DFT results

the first transition state in the aqueous cleavage of the Si-Si bond of SiH2(SiH3)-SiH3 (a cluster model of silicon) by F⁻, 1 further explicit water, etchant at 1 mol/L, associative path; at this point: Si-F forms
functional: ωB97M-V/SMD//B3LYP-D4
Si-Si Wiberg bond order (bond to the leaving group): 0.92
intrinsic atomic orbital charge on the central Si: 0.37 e
intrinsic atomic orbital charge on the leaving Si: 0.27 e
Si-F Wiberg bond order (forming bond): 0.15

first intermediate in the aqueous cleavage of the Si-Si bond of Si(SiH3)F2-SiH3 (a cluster model of silicon) by HF2⁻ with NH4⁺, 3 further explicit waters, etchant at 1 mol/L, its parts already together, associative path; at this point: adduct
functional: ωB97M-V/SMD//B3LYP-D4
Si-Si Wiberg bond order (bond to the leaving group): 0.93
intrinsic atomic orbital charge on the central Si: 1.19 e
intrinsic atomic orbital charge on the leaving Si: 0.32 e

first transition state in the aqueous oxidation of the Si-Si bond of Si(SiH3)F2-SiH3 (a cluster model of silicon) by H2O2 with NH3, 3 further explicit waters, etchant at 1 mol/L, its parts already together, multistep oxidation; at this point: Si-O forms and H transfer
functional: ωB97M-V/SMD//B3LYP-D4
Si-Si Wiberg bond order (bond to the leaving group): 0.94
intrinsic atomic orbital charge on the central Si: 1.15 e
intrinsic atomic orbital charge on the leaving Si: 0.34 e
Si-O Wiberg bond order (forming bond): 0.20

aqueous species SiH2(OH)–SiF3, before any attack on the bond shown by the dash
functional: ωB97M-V/SMD//B3LYP-D4
Si-Si Wiberg bond order (bond to the leaving group): 0.88
intrinsic atomic orbital charge on the central Si: 0.85 e
intrinsic atomic orbital charge on the leaving Si: 1.65 e
HOMO energy: -10.710 eV
LUMO energy (may be a diffuse state): 0.582 eV

first intermediate in the aqueous cleavage of the Si-Si bond of SiH2(SiH3)-SiH3 (a cluster model of silicon) by F⁻ with NH4⁺, 3 further explicit waters, etchant at 1 mol/L, its parts already together, associative path; at this point: adduct
functional: ωB97M-V/SMD//B3LYP-D4
Si-Si Wiberg bond order (bond to the leaving group): 0.83
intrinsic atomic orbital charge on the central Si: 0.50 e
intrinsic atomic orbital charge on the leaving Si: 0.19 e
Si-F Wiberg bond order (new bond): 0.27

second transition state in the aqueous cleavage of the Si-Si bond of SiH(OH)-Si on an edge of a ten-atom cage cut from silicon and capped with H, as on a (100) face (a cluster model of silicon) by HF2⁻, 3 further explicit waters, etchant at 1 mol/L, associative path; at this point: Si-Si breaks
functional: ωB97M-V/SMD//B3LYP-D4
remark: the vibrations don't confirm a saddle
Si-Si Wiberg bond order (bond to the leaving group): 0.06
intrinsic atomic orbital charge on the central Si: 1.29 e
intrinsic atomic orbital charge on the leaving Si: -0.41 e

second transition state in the aqueous cleavage of the Si-Si bond of Si(SiH3)2(OH)-SiH3 (a cluster model of silicon) by HF2⁻, 6 further explicit waters, etchant at 1 mol/L, associative path; at this point: Si-Si breaks and H transfer
functional: ωB97M-V/SMD//B3LYP-D4
Si-Si Wiberg bond order (bond to the leaving group): 0.05
intrinsic atomic orbital charge on the central Si: 1.09 e
intrinsic atomic orbital charge on the leaving Si: -0.25 e

first transition state in the aqueous cleavage of the Si-Si bond of SiH2(OH)-SiH2F (a cluster model of silicon) by water, 3 further explicit waters, in pure water, associative path; at this point: Si-O forms and 2 H transfers
functional: ωB97M-V/SMD//B3LYP-D4
Si-Si Wiberg bond order (bond to the leaving group): 0.92
intrinsic atomic orbital charge on the central Si: 0.93 e
intrinsic atomic orbital charge on the leaving Si: 0.76 e
Si-O Wiberg bond order (forming bond): 0.44

aqueous Si(SiH3)(OH)2-SiH3, before any attack on the bond shown by the dash
functional: ωB97M-V/SMD//B3LYP-D4
Si-Si Wiberg bond order (bond to the leaving group): 0.93
intrinsic atomic orbital charge on the central Si: 1.08 e
intrinsic atomic orbital charge on the leaving Si: 0.33 e
HOMO energy: -9.265 eV
LUMO energy (may be a diffuse state): 0.773 eV

third transition state in the aqueous oxidation of the Si-Si bond of Si(GeH3)(SiH3)(OH)-SiH3 (a cluster model of SiGe) by peracetic acid, 3 further explicit waters, etchant at 1 mol/L, multistep oxidation; at this point: Si-O forms, Si-Si breaks, O-O breaks and 3 H transfers
functional: ωB97M-V/SMD//B3LYP-D4
Si-Si Wiberg bond order (bond to the leaving group): 0.77
intrinsic atomic orbital charge on the central Si: 0.77 e
intrinsic atomic orbital charge on the leaving Si: 0.36 e

intermediate in the aqueous oxidation of the Si-Si bond of SiF-Si at a corner of a ten-atom cage cut from silicon and capped with H, as on a (111) face (a cluster model of silicon) by peracetic acid, 3 further explicit waters, etchant at 1 mol/L, multistep oxidation; at this point: adduct
functional: ωB97M-V/SMD//B3LYP-D4
Si-Si Wiberg bond order (bond to the leaving group): 0.83
intrinsic atomic orbital charge on the central Si: 0.71 e
intrinsic atomic orbital charge on the leaving Si: 0.10 e
Si-O Wiberg bond order (new bond): 0.30

the second transition state in the aqueous oxidation of the Si-Si bond of SiF-Si under the dimer of a nine-atom cage cut from Si(100) and capped with H (a cluster model of silicon) by H2O2, 3 further explicit waters, etchant at 1 mol/L, multistep oxidation; at this point: Si-O forms, Si-Si breaks, O-O breaks and 2 H transfers
functional: ωB97M-V/SMD//B3LYP-D4
Si-Si Wiberg bond order (bond to the leaving group): 0.67
intrinsic atomic orbital charge on the central Si: 0.80 e
intrinsic atomic orbital charge on the leaving Si: 0.15 e

the first transition state in the aqueous cleavage of the Si-Si bond of SiHF2-SiH3 (a cluster model of silicon) by water, 3 further explicit waters, in pure water, associative path; at this point: Si-O forms and 2 H transfers
functional: ωB97M-V/SMD//B3LYP-D4
Si-Si Wiberg bond order (bond to the leaving group): 0.91
intrinsic atomic orbital charge on the central Si: 1.33 e
intrinsic atomic orbital charge on the leaving Si: 0.28 e
Si-O Wiberg bond order (forming bond): 0.50

the first transition state in the aqueous cleavage of the Si-Si bond of Si(OH)F2-SiH3 (a cluster model of silicon) by HF, 3 further explicit waters, etchant at 1 mol/L, associative path; at this point: Si-F forms and 2 H transfers
functional: ωB97M-V/SMD//B3LYP-D4
Si-Si Wiberg bond order (bond to the leaving group): 0.92
intrinsic atomic orbital charge on the central Si: 1.61 e
intrinsic atomic orbital charge on the leaving Si: 0.35 e
Si-F Wiberg bond order (forming bond): 0.17

first transition state in the aqueous cleavage of the Si-Si bond of SiH(OSiH3)2-SiH3 (a cluster model of silicon's native oxide) by F⁻, 3 further explicit waters, etchant at 1 mol/L, associative path; at this point: Si-F forms
functional: ωB97M-V/SMD//B3LYP-D4
Si-Si Wiberg bond order (bond to the leaving group): 0.94
intrinsic atomic orbital charge on the central Si: 1.21 e
intrinsic atomic orbital charge on the leaving Si: 0.35 e
Si-F Wiberg bond order (forming bond): 0.14

second transition state in the aqueous cleavage of the Si-Si bond of Si(GeH3)(SiH3)(OH)-SiH3 (a cluster model of SiGe) by OH⁻, 3 further explicit waters, etchant at 1 mol/L, associative path; at this point: Si-Si breaks
functional: ωB97M-V/SMD//B3LYP-D4
Si-Si Wiberg bond order (bond to the leaving group): 0.33
intrinsic atomic orbital charge on the central Si: 1.03 e
intrinsic atomic orbital charge on the leaving Si: -0.14 e

the first transition state in the aqueous cleavage of the Si-Si bond of SiF3-SiH3 (a cluster model of silicon) by HF2⁻, 3 further explicit waters, etchant at 1 mol/L, associative path; at this point: Si-F forms
functional: ωB97M-V/SMD//B3LYP-D4
Si-Si Wiberg bond order (bond to the leaving group): 0.93
intrinsic atomic orbital charge on the central Si: 1.65 e
intrinsic atomic orbital charge on the leaving Si: 0.35 e
Si-F Wiberg bond order (forming bond): 0.17

the first transition state in the aqueous oxidation of the Si-Si bond of SiH-Si across the dimer of a nine-atom cage cut from Si(100) and capped with H (a cluster model of silicon) by H2O2, 3 further explicit waters, etchant at 1 mol/L, multistep oxidation; at this point: Si-O forms and 2 H transfers
functional: ωB97M-V/SMD//B3LYP-D4
Si-Si Wiberg bond order (bond to the leaving group): 0.94
intrinsic atomic orbital charge on the central Si: 0.03 e
intrinsic atomic orbital charge on the leaving Si: 0.28 e

first transition state in the aqueous cleavage of the Si-Si bond of SiH(SiH3)2-SiH3 (a cluster model of silicon) by H2F3⁻, 3 further explicit waters, etchant at 1 mol/L, associative path; at this point: Si-F forms and 3 H transfers
functional: ωB97M-V/SMD//B3LYP-D4
Si-Si Wiberg bond order (bond to the leaving group): 0.97
intrinsic atomic orbital charge on the central Si: 0.31 e
intrinsic atomic orbital charge on the leaving Si: 0.38 e
Si-F Wiberg bond order (forming bond): 0.24

second transition state in the aqueous cleavage of the Si-Si bond of SiH(SiH3)2-SiH3 (a cluster model of silicon) by OH⁻, 3 further explicit waters, etchant at 1 mol/L, associative path; at this point: Si-Si breaks
functional: ωB97M-V/SMD//B3LYP-D4
Si-Si Wiberg bond order (bond to the leaving group): 0.49
intrinsic atomic orbital charge on the central Si: 0.56 e
intrinsic atomic orbital charge on the leaving Si: -0.04 e

first transition state in the aqueous oxidation of the Si-Si bond of Si(OH)3-SiH2BH3⁻ (a cluster model of boron-doped silicon) by H2O2, 3 further explicit waters, etchant at 1 mol/L, multistep oxidation; at this point: Si-O forms and 2 H transfers
functional: ωB97M-V/SMD//B3LYP-D4
Si-Si Wiberg bond order (bond to the leaving group): 0.87
intrinsic atomic orbital charge on the central Si: 1.48 e
intrinsic atomic orbital charge on the leaving Si: 0.21 e
Si-O Wiberg bond order (forming bond): 0.42

second transition state in the aqueous cleavage of the Si-Si bond of SiH2(OH)-SiH2SiH3 (a cluster model of silicon) by HF2⁻, 3 further explicit waters, etchant at 1 mol/L, associative path; at this point: Si-Si breaks
functional: ωB97M-V/SMD//B3LYP-D4
Si-Si Wiberg bond order (bond to the leaving group): 0.34
intrinsic atomic orbital charge on the central Si: 1.31 e
intrinsic atomic orbital charge on the leaving Si: -0.28 e

second transition state in the aqueous cleavage of the Si-Si bond of SiH2(OH)-SiH2CH3 (a cluster model of carbon-doped silicon) by OH⁻, 3 further explicit waters, etchant at 1 mol/L, associative path; at this point: Si-Si breaks and H transfer
functional: ωB97M-V/SMD//B3LYP-D4
Si-Si Wiberg bond order (bond to the leaving group): 0.32
intrinsic atomic orbital charge on the central Si: 1.25 e
intrinsic atomic orbital charge on the leaving Si: 0.04 e

intermediate in the aqueous cleavage of the Si-Si bond of Si(SiH3)(CH3)(OH)-SiH3 (a cluster model of silicon with carbon) by HF, 3 further explicit waters, etchant at 1 mol/L, associative path; at this point: adduct
functional: ωB97M-V/SMD//B3LYP-D4
Si-Si Wiberg bond order (bond to the leaving group): 0.76
intrinsic atomic orbital charge on the central Si: 1.11 e
intrinsic atomic orbital charge on the leaving Si: 0.12 e
Si-F Wiberg bond order (new bond): 0.36

first transition state in the aqueous oxidation of the Si-Si bond of SiH(SiH3)2-SiH3 (a cluster model of silicon) by H2O2 with HF, 3 further explicit waters, etchant at 1 mol/L, its parts already together, multistep oxidation; at this point: Si-O forms and 4 H transfers
functional: ωB97M-V/SMD//B3LYP-D4
Si-Si Wiberg bond order (bond to the leaving group): 0.96
intrinsic atomic orbital charge on the central Si: -0.01 e
intrinsic atomic orbital charge on the leaving Si: 0.50 e

first transition state in the aqueous oxidation of the Si-Si bond of SiH2(SiH3)-SiH3 (a cluster model of silicon) by HO2⁻, 3 further explicit waters, etchant at 1 mol/L, multistep oxidation; at this point: Si-O forms
functional: ωB97M-V/SMD//B3LYP-D4
Si-Si Wiberg bond order (bond to the leaving group): 0.99
intrinsic atomic orbital charge on the central Si: 0.20 e
intrinsic atomic orbital charge on the leaving Si: 0.44 e

second transition state in the aqueous cleavage of the Si-Si bond of SiH2(OH)-SiH2PH2 (a cluster model of phosphorus-doped silicon) by HF, 3 further explicit waters, etchant at 1 mol/L, associative path; at this point: Si-Si breaks and 2 H transfers
functional: ωB97M-V/SMD//B3LYP-D4
Si-Si Wiberg bond order (bond to the leaving group): 0.14
intrinsic atomic orbital charge on the central Si: 1.41 e
intrinsic atomic orbital charge on the leaving Si: -0.20 e

second transition state in the aqueous cleavage of the Si-Si bond of Si(OH)F2-SiH3 (a cluster model of silicon) by HF2⁻, 3 further explicit waters, etchant at 1 mol/L, associative path; at this point: Si-F forms and 3 H transfers
functional: ωB97M-V/SMD//B3LYP-D4
Si-Si Wiberg bond order (bond to the leaving group): 0.85
intrinsic atomic orbital charge on the central Si: 1.63 e
intrinsic atomic orbital charge on the leaving Si: 0.26 e
Si-F Wiberg bond order (forming bond): 0.21

the first transition state in the aqueous cleavage of the Si-Si bond of Si(SiH3)2(OH)-SiH3 (a cluster model of silicon) by HF2⁻, no further explicit waters, etchant at 1 mol/L, associative path; at this point: Si-F forms and H transfer
functional: ωB97M-V/SMD//B3LYP-D4
Si-Si Wiberg bond order (bond to the leaving group): 0.92
intrinsic atomic orbital charge on the central Si: 0.58 e
intrinsic atomic orbital charge on the leaving Si: 0.30 e
Si-F Wiberg bond order (forming bond): 0.13

the first intermediate in the aqueous oxidation of the Si-Si bond of Si(SiH3)2F-SiH3 (a cluster model of silicon) by HO2⁻, 3 further explicit waters, etchant at 1 mol/L, multistep oxidation; at this point: adduct
functional: ωB97M-V/SMD//B3LYP-D4
Si-Si Wiberg bond order (bond to the leaving group): 0.96
intrinsic atomic orbital charge on the central Si: 0.56 e
intrinsic atomic orbital charge on the leaving Si: 0.38 e
Si-O Wiberg bond order (new bond): 0.27

second transition state in the aqueous cleavage of the Si-Si bond of Si(OSiH3)(SiH3)2-SiH3 (a cluster model of silicon under its native oxide) by HF, 3 further explicit waters, etchant at 1 mol/L, associative path; at this point: Si-Si breaks and 2 H transfers
functional: ωB97M-V/SMD//B3LYP-D4
Si-Si Wiberg bond order (bond to the leaving group): 0.09
intrinsic atomic orbital charge on the central Si: 1.05 e
intrinsic atomic orbital charge on the leaving Si: -0.22 e

first transition state in the aqueous cleavage of the Si-Si bond of SiHF-Si on an edge of a ten-atom cage cut from silicon and capped with H, as on a (100) face (a cluster model of silicon) by water, 3 further explicit waters, in pure water, associative path; at this point: Si-O forms and 2 H transfers
functional: ωB97M-V/SMD//B3LYP-D4
Si-Si Wiberg bond order (bond to the leaving group): 0.94
intrinsic atomic orbital charge on the central Si: 0.79 e
intrinsic atomic orbital charge on the leaving Si: 0.01 e
Si-O Wiberg bond order (forming bond): 0.51